When Pd_Li in monoclinic LiSb3O8 (space group P2_1/c, no. 14) (1 in 4) is calculated with AM05 (remark: doubtful: the moment doesn't fit the electron count, so bands are partly filled on this k-mesh), the net magnetic moment of the simulation cell (spin only) is 1.778 Bohr magnetons and the maximum local spin moment is 1.182 Bohr magnetons. When Vac_Na^× in monoclinic sodium germanate (space group Cm, no. 8) (36-atom cell) is calculated with PBEsol (remark: doubtful: it relaxed to a cell whose proportions differ from the given one's by over 8%), the net magnetic moment of the simulation cell (spin only) is 1 Bohr magnetons and the maximum local spin moment is 0.150 Bohr magnetons. When Li_Be in trigonal Rb3NaBe2F8 (space group P-3m1, no. 164) (12.5% Li) is calculated with TASK, the net magnetic moment of the simulation cell (spin only) is 1.007 Bohr magnetons and the maximum local spin moment is 0.546 Bohr magnetons. When Ti substituting for V in MgVO3 (space group Cmcm) (1 in 6) is calculated with PBEsol, the net magnetic moment of the simulation cell (spin only) is 5 Bohr magnetons and the maximum local spin moment is 0.753 Bohr magnetons.